Calculated properties

Ni3P2Se8 (P-3m1) / r²SCAN+rVV10 shifted to the HSE06 gap / calculated onset above band gap 0.04 eV / onset of direct absorption at 10 per μm 1.93 eV / direct absorption at 589 nm 16 per μm / efficiency of an ideal solar cell 0.5 μm thick by direct absorption 30.6 %
GaIr2Nb2Sb (#122) / r²SCAN shifted to the HSE06 gap / calculated onset above band gap 0.47 eV / onset of direct absorption at 10 per μm 2.07 eV / direct absorption at 589 nm 13 per μm / efficiency of an ideal solar cell 0.5 μm thick by direct absorption 20.6 %
Tl2SeBr4Cl2 (#139) / r²SCAN+rVV10 shifted to the HSE06 gap / calculated onset above band gap 0.31 eV / onset of direct absorption at 10 per μm 2.82 eV / direct absorption at 589 nm 0.00 per μm / efficiency of an ideal solar cell 0.5 μm thick by direct absorption 7.6 %
NbIn2Br4Cl2 (#12) / r²SCAN+rVV10 shifted to the HSE06 gap / calculated onset above band gap 0.33 eV / onset of direct absorption at 10 per μm 3.64 eV / direct absorption at 589 nm 1.3 per μm / efficiency of an ideal solar cell 0.5 μm thick by direct absorption 12.9 %
V2Rb3Br9 (#194) / r²SCAN+U+rVV10 shifted to the HSE06 gap / calculated onset above band gap 0.33 eV / onset of direct absorption at 10 per μm 3.36 eV / direct absorption at 589 nm 0.00 per μm / efficiency of an ideal solar cell 0.5 μm thick by direct absorption 10.8 %
Er2SmNa3Te6 (#12) / r²SCAN+rVV10 shifted to the HSE06 gap (remark: 4f levels left out) / calculated onset above band gap 1.09 eV / onset of direct absorption at 10 per μm 2.94 eV / direct absorption at 589 nm 0.00 per μm / efficiency of an ideal solar cell 0.5 μm thick by direct absorption 3.9 %
OsI2F2 (Cmmm) / r²SCAN+rVV10 shifted to the HSE06 gap / calculated onset above band gap 0.04 eV / onset of direct absorption at 10 per μm 2.35 eV / direct absorption at 589 nm 3.7 per μm / efficiency of an ideal solar cell 0.5 μm thick by direct absorption 27.2 %
Ag2PSe3 (#19) / r²SCAN shifted to the HSE06 gap / calculated onset above band gap 0.21 eV / onset of direct absorption at 10 per μm 2.50 eV / direct absorption at 589 nm 1.3 per μm / efficiency of an ideal solar cell 0.5 μm thick by direct absorption 19.2 %
Na2ScSbS4 (Imma) / r²SCAN shifted to the HSE06 gap / calculated onset above band gap 0.76 eV / onset of direct absorption at 10 per μm 2.82 eV / direct absorption at 589 nm 0.00 per μm / efficiency of an ideal solar cell 0.5 μm thick by direct absorption 6.4 %
Bi3Ni3TaMg2 (#9) / r²SCAN shifted to the HSE06 gap+SOC / calculated onset above band gap 0.17 eV / onset of direct absorption at 10 per μm 0.78 eV / direct absorption at 589 nm 45 per μm / efficiency of an ideal solar cell 0.5 μm thick by direct absorption 9.6 %
PtMgCl6 (#12) / r²SCAN+rVV10 shifted to the HSE06 gap / calculated onset above band gap 0.56 eV / onset of direct absorption at 10 per μm 3.29 eV / direct absorption at 589 nm 0.00 per μm / efficiency of an ideal solar cell 0.5 μm thick by direct absorption 4.1 %
SrPuRuO6 (P-31c) / r²SCAN shifted to the HSE06 gap / calculated onset above band gap 0.26 eV / onset of direct absorption at 10 per μm 2.68 eV / direct absorption at 589 nm 0.00 per μm / efficiency of an ideal solar cell 0.5 μm thick by direct absorption 11.2 %